Computed values

r2SCAN run on Hf₃Al₂N in P4₁32 finished: first-neighbor distance r(Hf–N) = 2.28 Å, distance between nearest aluminum atoms = 2.69 Å
r2SCAN run on ScZr₂Ti in Pmmn finished: first-neighbor distance r(Zr–Ti) = 2.86 Å, first-neighbor distance r(Sc–Zr) = 3.03 Å, distance between nearest zirconium atoms = 3.08 Å
r2SCAN run on La₂ZnHfO₆ in R3̄ finished: first-neighbor distance r(Hf–O) = 2.07 Å, first-neighbor distance r(Zn–O) = 2.10 Å, first-neighbor distance r(La–O) = 2.37 Å
r2SCAN+rVV10 run on Cs₂Zn₃I₈ in Cm finished: first-neighbor distance r(Zn–I) = 2.53 Å, first-neighbor distance r(Cs–I) = 3.88 Å
r2SCAN+rVV10 run on C₅H₅CuIN₃O₂ in P2₁/c finished: first-neighbor distance r(Cu–I) = 2.62 Å
r2SCAN run on Sc₄Ni₃Zn in P4/mmm finished: first-neighbor distance r(Sc–Ni) = 2.73 Å, first-neighbor distance r(Sc–Zn) = 2.80 Å
r2SCAN+U+rVV10 run on MnICl₃ in P2₁/c finished: first-neighbor distance r(Mn–Cl) = 2.26 Å, distance between nearest iodine atoms = 2.67 Å
r2SCAN+U+rVV10 run on RbZnFe₂Br₈ in C2/m finished: first-neighbor distance r(Fe–Br) = 2.36 Å, first-neighbor distance r(Zn–Br) = 2.57 Å, first-neighbor distance r(Rb–Br) = 3.44 Å
r2SCAN+rVV10 run on Zr₂BBr₂ in R3̄m finished: first-neighbor distance r(Zr–B) = 2.42 Å, first-neighbor distance r(Zr–Br) = 2.80 Å
r2SCAN run on KPdCl₂F in P4/mmm finished: first-neighbor distance r(Pd–F) = 2.12 Å, first-neighbor distance r(Pd–Cl) = 2.48 Å, first-neighbor distance r(K–Cl) = 3.27 Å
r2SCAN run on Ga3Al in Imm2 finished: first-neighbor distance r(Ga–Al) = 2.77 Å, distance between nearest gallium atoms = 2.85 Å
r2SCAN+rVV10 run on Rb₂MnSc₂Se₆ in C2/m finished: first-neighbor distance r(Mn–Se) = 2.53 Å, first-neighbor distance r(Sc–Se) = 2.70 Å, first-neighbor distance r(Rb–Se) = 3.36 Å
r2SCAN run on Sc₂MgZn₅ in Amm2 finished: first-neighbor distance r(Mg–Zn) = 2.68 Å, distance between nearest zinc atoms = 2.68 Å, first-neighbor distance r(Sc–Zn) = 2.82 Å
r2SCAN run on Ca4MgAu5 in P4/mmm finished: first-neighbor distance r(Mg–Au) = 2.90 Å, first-neighbor distance r(Ca–Au) = 3.10 Å
r2SCAN run on YAg₆Al₆ in Immm finished: first-neighbor distance r(Ag–Al) = 2.65 Å, distance between nearest aluminum atoms = 2.68 Å, distance between nearest silver atoms = 2.73 Å, first-neighbor distance r(Y–Al) = 3.17 Å
r2SCAN+U run on Rb₂BaV₃F₁₂ in C2/m finished: first-neighbor distance r(V–F) = 1.88 Å, first-neighbor distance r(Ba–F) = 2.64 Å, first-neighbor distance r(Rb–F) = 2.68 Å
r2SCAN+rVV10 run on C₂₈H₂₀Cl₆FeN₄ in P1̄ finished: first-neighbor distance r(H–C) = 1.08 Å, first-neighbor distance r(N–C) = 1.32 Å, distance between nearest carbon atoms = 1.37 Å, first-neighbor distance r(C–Cl) = 1.77 Å, first-neighbor distance r(Fe–C) = 2.02 Å
r2SCAN+rVV10 run on Cs₃Ag₃As₂ in R3̄m finished: first-neighbor distance r(Ag–As) = 2.54 Å, first-neighbor distance r(Cs–As) = 3.58 Å, distance between nearest cesium atoms = 3.98 Å
r2SCAN+rVV10 run on Rb₂SnCl₆ in Fm3̄m finished: first-neighbor distance r(Sn–Cl) = 2.44 Å, first-neighbor distance r(Rb–Cl) = 3.54 Å
r2SCAN run on PbOsO₄ in Cmcm finished: first-neighbor distance r(Os–O) = 1.89 Å, first-neighbor distance r(Pb–O) = 2.43 Å
r2SCAN run on TlAgCeF6 in P-31c finished: first-neighbor distance r(Ce–F) = 2.17 Å, first-neighbor distance r(Ag–F) = 2.46 Å, first-neighbor distance r(Tl–F) = 2.78 Å
r2SCAN run on Fe₅Sn in P3̄m1 finished: distance between nearest iron atoms = 2.43 Å, first-neighbor distance r(Fe–Sn) = 2.61 Å
r2SCAN+rVV10 run on C₁₇H₁₄FIO₂S in P1̄ finished: first-neighbor distance r(C–H) = 1.08 Å, first-neighbor distance r(C–F) = 1.35 Å, first-neighbor distance r(C–O) = 1.36 Å, distance between nearest carbon atoms = 1.38 Å, first-neighbor distance r(O–S) = 1.50 Å, first-neighbor distance r(C–I) = 2.11 Å
r2SCAN run on LuPtSi in Pnma finished: first-neighbor distance r(Pt–Si) = 2.47 Å, first-neighbor distance r(Lu–Si) = 2.92 Å